| formula | space group | system | theory | remark | result |
|---|---|---|---|---|---|
| Mg7Sn2Sb2 | R-3m | temperature: 300, bands: hse06, carriers: electrons, doping: 19 | strained cells' levels (r²SCAN, without spin-orbit coupling) | - | deformation potential Ξ of the conduction band 2.8 eV |
| InNb2O6 | P42/mnm | - | r²SCAN | - | formation energy per atom -2.54 eV atom⁻¹ |
| ScZr3MoTc7 | P3m1 | - | r²SCAN | - | magnetic moment per atom 0.00 μB per atom |
| La3ThP4 | Pm-3m | spin-orbit: if heavy | the Boltzmann equation for a metal (r²SCAN, scaled by Ziman's formula, with PBEsol's spin-orbit correction) | - | phonon-limited resistivity at 77 K from the Ziman formula (r2SCAN, including any spin-orbit correction) 3.32 uOhm cm |
| vasilite (Pd16S7) | - | - | r²SCAN, for the best-conducting or the mean polarisation | above a zero of ε1 at 0.44 eV that is too damped to count | lowest plasmon resonance energy (max-conductivity or avg. polarization) 16.20 eV |
| GeTeO5 | P-1 | - | r²SCAN | - | mean atomic volume 12.4 Å3/atom |
| CaLa(O2)2F | Cm | - | HSE | - | calculated E_g (direct) 5.12 eV |
| Na3CaSi8 | P-3m1 | - | r²SCAN, from the optical spectrum | - | Drude plasma frequency 3.57 eV |
| Y3Ag3Sb4 | I-43d | - | r²SCAN+rVV10 | - | compression modulus 78 GPa |
| Hf3N4 (hafnium(IV) nitride) | Cmcm | temperature: 300 | Boltzmann equation in r²SCAN | - | κ_l,avg (300 K, phonon BTE, r2SCAN) 10.55 W m-1 K-1; smallest principal value of the lattice thermal conductivity tensor at 300 K calculated with the r²SCAN functional 7.00 W m-1 K-1; κ_L,max/κ_L,min (r2SCAN, 300 K) 2.4; mean relative phonon linewidth at 300 K (r2SCAN) 2.0 %; off-diagonal share of the lattice thermal conductivity at 300 K from r2SCAN Boltzmann transport 4.74 % |
| Mg2TiO3 | P-1 | - | r²SCAN | - | largest local moment 0.30 μ_B; saturation magnetization 0.00 T; energy by which FM order is favored over the best competing order -1 meV per magnetic atom |
| ordered Sb2Te0.5Se2.5 | P2_1/m | - | Meep, on r²SCAN+rVV10 with the gap of HSE06 | - | WGP ER (λ = 365 nm) 42.3 dB; transmission of the wire grid at 365 nm 63 % |
| Sr3NbO5 (001) surface | P4/mmm | - | r²SCAN+rVV10 | - | surface energy σ 0.85 J/m^2 |
| Gd2RhIrB4 | P21/m | - | r²SCAN+rVV10 | - | shear modulus 106 GPa; Young's modulus 267 GPa |
| MnAl2GeO6 | R3 | temperature: 300 | Boltzmann equation in r²SCAN+U | without scattering by spins | κ_l,avg (300 K, phonon BTE, r2SCAN+U) 11.99 W m-1 K-1; smallest eigenvalue of the κ_lat tensor (r2SCAN+U, T = 300 K) 10.7 W m-1 K-1; ratio of κ_ph along the most conductive direction to that along the least conductive (300 K, Boltzmann equation, r²SCAN+U) 1.17 |
| SnNbO4 | Cm | - | r²SCAN+rVV10 | - | magnetic moment per atom 0.00 μB per atom |
| NaSn2S4 | R-3m | - | Meep, on r²SCAN | - | WGP ER (λ = 193 nm) 25.3 dB; transmission of the wire grid at 193 nm 29 % |
| TmMgS2 | Fd-3m | - | r²SCAN | - | second-highest principal plasma energy divided by the highest 1; solar absorptivity of a planar surface 55 %; daylight transmittance at a film thickness of 200 nm 2 %; localized surface plasmon resonance quality factor −ε_1/ε_2 at 555 nm 0.00; 555 nm reflectivity 14 %; polarization contrast in reflectance at 555 nm 0 points |
| HgGeS | Pmn2_1 | carriers: electrons | HSE | - | smallest vertical energy difference, up to 5 eV, between the electron band and the next band near the conduction band edge in HSE06 1.57 eV |
| BeB2O4 | Pc | temperature: 300, grain: 20 | Boltzmann equation in the hybrid HSE06 | - | average κ_L at 300 K (HSE06, BTE) 137.25 W m-1 K-1; LTC in the most thermally resistive direction at 300 K from the phonon Boltzmann equation at the HSE06 level 117.23 W m-1 K-1; κ_L anisotropy (max/min) at 300 K from the HSE06 phonon BTE 1.36; mean relative phonon linewidth at 300 K (BTE, HSE06) 0.21 %; coherence (tunnelling) conductivity normalised to total κ_L at 300 K (HSE06 + BTE) 0.15 %; orientation-averaged phonon thermal conductivity at 300 K for a crystallite size of 20 nm, calculated with the HSE06 hybrid functional 19.1 W m-1 K-1 |
| InO (indium monoxide) | Pbca | - | r²SCAN | - | mean atomic volume 19.5 Å3/atom |
| Cs3AlBi2 | Immm | (010) surface | r²SCAN+rVV10 | - | surface energy σ 0.18 J/m^2 |
| CoO2 (cobalt dioxide) | Pnnm | - | GGA-PBEsol | - | PBEsol orientation-averaged coefficient of linear thermal expansion α at 300 K in the full quasiharmonic approximation 6.9 ppm/K; PBEsol share of the thermal expansion from γ > 0 modes offset by γ < 0 modes at 300 K 0.00 % |
| HfBe2 | P6_3/mmc | - | r²SCAN | - | formation energy per atom -0.20 eV atom⁻¹ |